LAK on r²SCAN geometries predicts that an O atom (bonded to 1 In and 2 Ga; 3.72 Å from the defect) at an O vacancy with one H 3.0 Å away (charge -1; as H on metal; the missing O was bonded to 3 Ga; the metals nearest to the vacant site are Ga at 1.4 Å, Ga at 1.7 Å, Ga at 2.2 Å, Ga at 3.5 Å and Ga at 3.5 Å) in amorphous InGaO_x (In/Ga = 1/5) (remark: such values missed their lab check; a learned potential made the glass; metals trap two of the electrons, and in HSE06 such forms are almost never as stable as charge +1; includes a lasting rearrangement of the glass) has a C_Q (e²qQ/h) of ¹⁷O of 3.82 MHz.
HSE06 on r²SCAN geometries gives an O atom (bonded to 2 In and 2 Ga; 3.31 Å from the defect) at an O vacancy (charge 0; the missing O was bonded to 2 In and 1 Ga; nearest metals In at 1.6 Å, Ga at 1.8 Å, In at 2.7 Å, Ga at 3.0 Å and Ga at 3.3 Å) in amorphous InGaO_x (In/Ga = 1/2) (remark: such values missed their lab check; a learned potential made the glass) a C_Q (e²qQ/h) of ¹⁷O of 1.64 MHz.
HSE06 on r²SCAN geometries predicts that an O atom (bonded to 4 In; 3.76 Å from the defect) at an O vacancy (charge 0; the missing O was bonded to 2 In and 1 Ga; nearest metals In at 1.7 Å, In at 1.9 Å, Ga at 2.0 Å, In at 3.6 Å and In at 3.8 Å) in amorphous InGaO_x (In/Ga = 2/1) (remark: such values missed their lab check; a learned potential made the glass) has a C_Q (e²qQ/h) of ¹⁷O of 3.24 MHz.
LAK on r²SCAN geometries gives an O atom (bonded to 3 In at 2.09 to 2.21 Å) in amorphous 10:1:1 indium-gallium-zinc oxide (defect-free, quenched sample 7) (remark: such values missed their lab check; a learned potential made the glass) a C_Q (e²qQ/h) of ¹⁷O of -2.70 MHz.
LAK on r²SCAN geometries gives an O atom (bonded to 3 In at 2.03 to 2.16 Å) in amorphous InZnO_x (In/Zn = 5/1) (defect-free, quenched sample 5) (remark: such values missed their lab check; a learned potential made the glass) a C_Q (e²qQ/h) of ¹⁷O of 4.10 MHz.
DFT (r2SCAN) predicts that an O atom (bonded to 3 In and 1 Zn; 2.86 Å from the defect) at an O vacancy with one H 2.9 Å away (charge -1; as H on metal; the missing O was bonded to 2 In, 1 Ga and 1 Zn; the metals nearest to the vacant site are Ga at 1.6 Å, In at 1.9 Å, Zn at 2.3 Å, In at 2.3 Å and Zn at 3.0 Å) in amorphous In-Ga-Zn oxide (In:Ga:Zn = 2:1:1) (remark: such values missed their lab check; a learned potential made the glass; it may ionize in a larger cell; metals trap two of the electrons, and in HSE06 such forms are almost never as stable as charge +1) has a C_Q (e²qQ/h) of ¹⁷O of -2.87 MHz and an EFG asymmetry parameter η of 0.17.
LAK on r²SCAN geometries predicts that an O atom (bonded to 3 In; to 2 In and 1 Ga without the defect; 1.71 Å from the defect) at an O vacancy (charge +2; the missing O was bonded to 3 In and 1 Zn; nearest metals In at 2.3 Å, In at 2.3 Å, Zn at 2.5 Å, In at 2.5 Å and Ga at 3.4 Å) in amorphous In-Ga-Zn oxide (In:Ga:Zn = 3:2:1) (remark: such values missed their lab check; a learned potential made the glass; includes a lasting rearrangement of the glass) has a C_Q (e²qQ/h) of ¹⁷O of 4.08 MHz.
LAK on r²SCAN geometries gives an O atom (bonded to 1 Ga and 2 Zn at 1.82 to 1.94 Å) in amorphous GaZnO_x (Ga/Zn = 5/1) (defect-free, quenched sample 7) (remark: such values missed their lab check; a learned potential made the glass) a C_Q (e²qQ/h) of ¹⁷O of 4.39 MHz.
r²SCAN with semicore states predicts that an O atom (bonded to 1 In and 2 Ga at 1.99 to 2.11 Å) in amorphous 1:4:1 indium-gallium-zinc oxide (defect-free, quenched sample 8) (remark: such values missed their lab check; a learned potential made the glass) has a C_Q (e²qQ/h) of ¹⁷O of 3.40 MHz.
LAK on r²SCAN geometries predicts that an O atom (bonded to 2 In, 1 Ga and 1 Zn at 1.90 to 2.28 Å) in amorphous 3:1:1 indium-gallium-zinc oxide (defect-free, quenched sample 6) (remark: such values missed their lab check; a learned potential made the glass; the sign means little, as η is near 1) has a C_Q (e²qQ/h) of ¹⁷O of -1.83 MHz.
LAK on r²SCAN geometries gives an O atom (bonded to 1 In and 2 Ga; 3.52 Å from the defect) at an O vacancy with one H 3.4 Å away (charge -1; as H on metal; the missing O was bonded to 3 In and 1 Ga; the metals nearest to the vacant site are In at 1.5 Å, In at 2.0 Å, Ga at 2.2 Å, In at 3.3 Å and Ga at 3.6 Å) in amorphous InGaO_x (In/Ga = 1/1) (remark: such values missed their lab check; a learned potential made the glass; metals trap two of the electrons, and in HSE06 such forms are almost never as stable as charge +1) a C_Q (e²qQ/h) of ¹⁷O of 4.23 MHz.
LAK on r²SCAN geometries predicts that an O atom (bonded to 3 In and 1 Zn; 3.91 Å from the defect) at an O vacancy (charge +2; the missing O was bonded to 1 In, 1 Ga and 2 Zn; nearest metals Zn at 1.9 Å, Ga at 2.2 Å, In at 2.6 Å, Zn at 2.7 Å and Zn at 3.0 Å) in InGaZnO4 in a low-density amorphous state at 4.75 g/cm³ (remark: such values missed their lab check; a learned potential made the glass; includes a lasting rearrangement of the glass) has a C_Q (e²qQ/h) of ¹⁷O of 2.44 MHz.